{"compound": "trigonal La4Sc2O9", "space_group": "P-3m1", "system": "using the La4Y2O9 cell parameters", "method": "HSE06", "computed direct gap Eg,dir [eV]": 4.599}
{"compound": "rhombohedral In5As4Sb", "space_group": "R3m", "method": "r2SCAN", "remark": "without LO-TO splitting", "highest optical phonon frequency at Γ [cm⁻¹]": 223}
{"compound": "Ta2Ti3CN4", "space_group": "P3m1", "method": "PBEsol", "elastic constant C13 [GPa]": 110.0, "elastic constant C33 [GPa]": 757.7, "elastic constant C44 [GPa]": 51.69, "maximum site-projected spin moment [μB]": 0.278, "Poisson's ratio (Voigt–Reuss–Hill average)": 0.311, "isotropic aggregate VP [km/s]": 7.020}
{"compound": "TaCo2In", "space_group": "Fm-3m", "method": "MACE-MPA-0 (machine-learned potential)", "isotropic aggregate VP [km/s]": 4.837, "transverse wave speed cT in a polycrystalline solid [km/s]": 2.306, "Debye temperature (elastic) [K]": 316.8}
{"compound": "rhombohedral Ba3Bi2O8", "space_group": "R-3m", "method": "MACE-MPA-0 (machine-learned potential)", "bulk modulus B0 [GPa]": 56}
{"compound": "cubic Na4Br3F", "space_group": "Pm-3m", "method": "r2SCAN", "mh* (harmonic average over directions) [mₑ]": 1.451}
{"compound": "Zr2HfGeO8", "space_group": "I-4", "method": "LDA", "excess enthalpy over a mechanical mixture of I41/a ZrGeO4 and I41/a ZrHfO4 [meV atom⁻¹]": -10.50}
{"compound": "hexagonal Zr3V3SiAs2", "space_group": "P-62m", "method": "MS-PBEl", "N(E) within ~0.2 eV of EF [states/eV per atom]": 0.432, "spin polarisation near the Fermi level [%]": 9.98, "maximum site-projected spin moment [μB]": 1.485}
{"compound": "rhombohedral BaBi2Al2O7", "space_group": "R32", "method": "TASK", "remark": "doubtful", "mh* (harmonic average over directions) [mₑ]": 1.887}
{"compound": "monoclinic BaSe3", "space_group": "C2/m", "method": "PET-OMat-S (machine-learned potential)", "Hill-averaged shear modulus GH [GPa]": 16.23, "Young's modulus (Voigt–Reuss–Hill average) [GPa]": 42.31, "Poisson's ratio (Voigt–Reuss–Hill average)": 0.304, "isotropic aggregate VP [km/s]": 3.352, "transverse wave speed cT in a polycrystalline solid [km/s]": 1.780, "Debye temperature (elastic) [K]": 189.9}
{"compound": "tetragonal CuAl", "space_group": "P4/mmm", "method": "BEEF-vdW", "N(E) within ~0.2 eV of EF [states/eV per atom]": 0.320, "Fermi velocity averaged over the Fermi surface [10⁵ m/s]": 9.107}
{"compound": "monoclinic Cu2HgSiSeS2Te", "space_group": "Cm", "system": "ε_[100] = -1.5%, uniaxial", "method": "HSE06", "computed bandgap energy [eV]": 1.20}
{"compound": "CuAu-ordered GaAlAs2", "space_group": "P-4m2", "system": "-1.5% biaxial strain in the (100) plane", "lab value": "unstrained Al0.5Ga0.5As (alloy, F-43m): thermal conductivity = 11 W/(m K) (alloy)", "method": "PBEsol", "lowest optical phonon frequency at Γ (imaginary shown as negative) [cm⁻¹]": 77.23, "average lattice thermal conductivity at 300 K [W m⁻¹ K⁻¹]": 35.81, "lattice thermal conductivity κ⊥ (normal to c) at 300 K [W m⁻¹ K⁻¹]": 37.69, "c-axis lattice thermal conductivity at 300 K [W m⁻¹ K⁻¹]": 32.04, "Tr(κL)/3 at 300 K with zero isotopic mass variance [W m⁻¹ K⁻¹]": 36.27}
{"compound": "InAl2As2Bi", "space_group": "P3m1", "method": "r2SCAN", "volume [Å3/atom]": 27.6}
{"compound": "monoclinic Hf3Ti3Mo2Ga4", "space_group": "C2/m", "method": "HSE06", "N(E) within ~0.4 eV of EF [states/eV per atom]": 0.299, "excess enthalpy over a mechanical mixture of Cmmm Ti3MoGa2 and Cmmm Hf3MoGa2 [meV atom⁻¹]": 37.42}
{"compound": "CsRbSn2O3", "space_group": "R-3m", "system": "-1.6% biaxial strain in the (10-10) plane", "method": "SCAN+rVV10", "volume [Å3/atom]": 23.7}
{"compound": "Ir2Cu2Ni", "space_group": "R-3m", "method": "r2SCAN+rVV10", "net magnetic moment μ [μ_B/atom]": 0.12}
{"compound": "tetragonal Ba2Ca2BiTe2Br", "space_group": "I4/mmm", "method": "HSE06", "volume [Å3/atom]": 38.9}
{"compound": "tetragonal Ti2W", "space_group": "I4/mmm", "system": "(001)-plane biaxial strain: -1.5%", "method": "vdW-DF2", "remark": "without LO-TO splitting", "highest optical phonon frequency at Γ [cm⁻¹]": 253}
{"compound": "rhombohedral HfV2C2", "space_group": "R-3m", "method": "optB86b-vdW", "volume [Å3/atom]": 11.6}
{"compound": "Pd5Ag3", "space_group": "Cmmm", "system": "+0.8% uniaxial strain along [010]", "method": "HISS", "computed bandgap energy [eV]": 0.00}
{"compound": "SrPbS2", "space_group": "P4/mmm", "method": "PBEsol", "bulk modulus B0 [GPa]": 57}
{"compound": "δ-Al3Ni2", "system": "strained +1.5% in shear between [0001] and [11-20]", "method": "MEAM (force field)", "remark": "without LO-TO splitting", "highest optical phonon frequency at Γ [cm⁻¹]": 420}
{"compound": "orthorhombic Al5As3Sb2", "space_group": "Imm2", "system": "(001)-plane biaxial strain: +1%", "method": "HSE06", "computed direct gap Eg,dir [eV]": 1.403}
{"compound": "BSb", "space_group": "R-3m", "method": "OFR2", "volume [Å3/atom]": 18.4}
{"compound": "Ba2Rh", "space_group": "Fm-3m", "system": "on the lattice of Sr2Rh", "method": "optB88-vdW", "lowest optical phonon frequency at Γ (imaginary shown as negative) [cm⁻¹]": 104.6}
{"compound": "tetragonal SrNiSi", "space_group": "P4/nmm", "system": "(001)-plane biaxial strain: -1%", "method": "CHGNet 0.3.0 (machine-learned potential)", "remark": "doubtful: it relaxed to a cell whose proportions differ from the given one's by over 8%", "lowest optical phonon frequency at Γ (imaginary shown as negative) [cm⁻¹]": -32.98}
{"compound": "orthorhombic Sr2Pd2Ag", "space_group": "Immm", "method": "MACE-MPA-0 (machine-learned potential)", "E_f [eV/atom]": -0.56}
{"compound": "trigonal InAlP2", "space_group": "P3m1", "system": "(0001) in-plane biaxial strain of +3%, no out-of-plane cell relaxation", "lab value": "Al0.5In0.5P (alloy, F-43m): smallest direct gap = 2.61 eV (film, 6e+17 carriers per cm³, p-type cladding layer in laser structure, photoreflectance)", "method": "rSCAN", "computed direct gap Eg,dir [eV]": 1.733}
{"compound": "tetragonal MgLuNO", "space_group": "P4/mmm", "method": "PBEsol", "conduction-band effective mass [mₑ]": 0.17}
{"compound": "tetragonal Hf2ZrInC", "space_group": "P4/mmm", "method": "SCAN", "volume [Å3/atom]": 18.2}
{"compound": "orthorhombic SnPbGe2", "space_group": "Pmc21", "method": "PBEsol", "remark": "without LO-TO splitting", "highest optical phonon frequency at Γ [cm⁻¹]": 220}